Simulation summary

gaseous GaMe2(NH2), name: amidodimethylgallium by binary-encounter-Bethe (BEB) theory on G0W0 levels//ωB97X-D3(BJ) (remark: this method missed its lab check) -> total electron-impact ionization cross section at the peak 12.5 Å²
clean (111) surface of iridium, intact adsorbed NbCl5, adsorbed at an areal density of 0.98/nm² by r²SCAN on r²SCAN+rVV10 geometries -> work function with the adsorbate present 5.74 eV
amorphous Ga-Zn oxide (Ga:Zn = 1:1), O atom (bonded to 1 Ga and 2 Zn at 1.86 to 2.04 Å), defect-free, quenched sample 4 by LAK on r²SCAN geometries (remark: such values missed their lab check; a learned potential made the glass) -> C_Q (e²qQ/h) of ¹⁷O 4.17 MHz
B1 PbSe, gold at an interstitial site by DD-RSH-CAM (remark: a lower state may be missing; this method missed its lab check) -> highest stable defect charge state 1 e, minimum stable charge state 0.00 e
zincblende AlAs (space group No. 216), chromium on the aluminum site, charge state -1, 4 unpaired electrons, free-carrier scattering neglected, defect concentration 1 × 10²⁰ cm⁻³ by HSE06 (partly with r²SCAN force constants) + T-matrix and Boltzmann transport (remark: the same calculation in r2SCAN missed its lab check on dopants that give free carriers; the defect's scattering is probably a little low; leaves out scattering by the defect's spin or reorientation; from a small supercell, whose images affect the defect strongly; the force constants are rough) -> mode-averaged phonon-defect scattering rate at 0.5 THz with only the interatomic force constants (IFCs) perturbed 0.45 ns⁻¹, mode-averaged phonon-defect scattering rate at 1 THz with only the interatomic force constants (IFCs) perturbed 23 ns⁻¹, mode-averaged phonon-defect scattering rate at 1.5 THz with only the interatomic force constants (IFCs) perturbed 170 ns⁻¹, mode-averaged phonon-defect scattering rate at 2 THz with only the interatomic force constants (IFCs) perturbed 130 ns⁻¹, mode-averaged phonon-defect scattering rate at 3 THz with only the interatomic force constants (IFCs) perturbed 77 ns⁻¹, mode-averaged phonon-defect scattering rate at 4 THz with only the interatomic force constants (IFCs) perturbed 61 ns⁻¹
Ga-Zn-O in the amorphous phase (Ga:Zn at. ratio 1:5), Zn atom (bonded to 4 O; 3.10 Å from the defect) at interstitial H (charge -1; as a hydroxyl; nearest metals Ga at 2.4 Å, Zn at 2.4 Å, Zn at 2.8 Å, Zn at 3.0 Å and Zn at 3.1 Å) by LAK on r²SCAN geometries (remark: such values missed their lab check; a learned potential made the glass; metals trap two of the electrons, and in HSE06 such forms are almost never as stable as charge +1; includes a lasting rearrangement of the glass) -> ⁶⁷Zn C_Q -21.6 MHz
short-circuited asymmetric capacitor of tetragonal BaTiO3 (001) (P4mm) on SrRuO3(001) with SrO termination, topped by Ir(001), thickness 17 cation planes, TiO2 ending, SrRuO3 (cubic perovskite) and Ir (fcc) strained to fit the film, abrupt monodomain, downward polarization by PBEsol with a finer k-mesh on r²SCAN+rVV10 geometries (remark: the same calculation in HSE06 missed its lab check; sensitive to spin; a band edge is near the Fermi level in r2SCAN+rVV10, so carriers may spill into the film) -> electron SBH at the interface on the tail side of the polarization vector 0.28 eV, electron Schottky barrier height with polarization pointing toward the interface 0.02 eV, E_F − E_V at the interface that the polarisation points away from 1.54 eV, Schottky barrier for holes Φ_Bp (P toward the contact) 1.80 eV
interstitial O near the interface of SiO2 on 4H-SiC(1-100), 0.0 Å into the 4H-SiC from interface 2, bonded to 2 Si at charge +1, bonded to 2 Si at charge -2 by HISS (remark: one site in one model; a metastable level in HSE06; its rebonding leaves an atom further out short of a bond; the defect moves or rebonds away from this site; its depth differs with its charge; the same calculation in HSE06 missed its lab check) -> ε(-1/-2) − E_VBM, 4H-SiC 2.31 eV